purple plague (AuAl2) (No. 225) | r²SCAN | wavenumber of the lowest-lying optical phonon at the Brillouin zone centre (negative if imaginary): 231.2 cm^-1
K2PdC2 (P-3m1) | PBEsol | wavenumber of the lowest-lying optical phonon at the Brillouin zone centre (negative if imaginary): 52.66 cm^-1 | average high-frequency dielectric constant: 5.668 | directionally averaged long-wavelength refractive index: 2.381
Mg2ScTa (Pmm2) | PBEsol | wavenumber of the lowest-lying optical phonon at the Brillouin zone centre (negative if imaginary): 89.61 cm^-1
TiGa3 (No. 221), cell parameters taken from ScGa3 | PBEsol | wavenumber of the lowest-lying optical phonon at the Brillouin zone centre (negative if imaginary): 123.2 cm^-1
Na2TaNbO6 (No. 146) | SevenNet-0 (machine-learned potential) | wavenumber of the lowest-lying optical phonon at the Brillouin zone centre (negative if imaginary): 72.79 cm^-1
Mg3ZnSe4 (No. 215) | r²SCAN | wavenumber of the lowest-lying optical phonon at the Brillouin zone centre (negative if imaginary): 79.07 cm^-1 | average high-frequency dielectric constant: 4.699 | directionally averaged long-wavelength refractive index: 2.168 | Δn (n_e − n_o): 0.000
Sn2Si3 (No. 8), -1% biaxial strain parallel to (001) | SevenNet-0 (machine-learned potential) | wavenumber of the lowest-lying optical phonon at the Brillouin zone centre (negative if imaginary): 49.20 cm^-1
PbGe9 (Imm2) | PET-OMat-S (machine-learned potential) | wavenumber of the lowest-lying optical phonon at the Brillouin zone centre (negative if imaginary): 36.00 cm^-1
AuAlGa (No. 216) | LDA | wavenumber of the lowest-lying optical phonon at the Brillouin zone centre (negative if imaginary): 168.7 cm^-1
Ge5Si3 (No. 156), under uniaxial strain of +3.6% in the [1-100] direction, other dimensions fixed | Tersoff (force field) | wavenumber of the lowest-lying optical phonon at the Brillouin zone centre (negative if imaginary): 71.13 cm^-1
Ba2TaSnO6 (No. 123) | MACE-MPA-0 (machine-learned potential) | wavenumber of the lowest-lying optical phonon at the Brillouin zone centre (negative if imaginary): -57.70 cm^-1
Mo2SSe2Te (No. 156) | PBE+D3(BJ) | wavenumber of the lowest-lying optical phonon at the Brillouin zone centre (negative if imaginary): 31.66 cm^-1
cubic perovskite barium titanate | PBE | wavenumber of the lowest-lying optical phonon at the Brillouin zone centre (negative if imaginary): -236.1 cm^-1
tetradymite-type Sb2SeTe2, +1.6% biaxial strain parallel to (0001) | rev-vdW-DF2 | wavenumber of the lowest-lying optical phonon at the Brillouin zone centre (negative if imaginary): 45.30 cm^-1
In2GaAlAs4 (No. 115) | SevenNet-l3i5 (machine-learned potential) | wavenumber of the lowest-lying optical phonon at the Brillouin zone centre (negative if imaginary): 50.99 cm^-1
Al3PAsBi (Imm2) | MACE-MPA-0 (machine-learned potential) | wavenumber of the lowest-lying optical phonon at the Brillouin zone centre (negative if imaginary): 67.32 cm^-1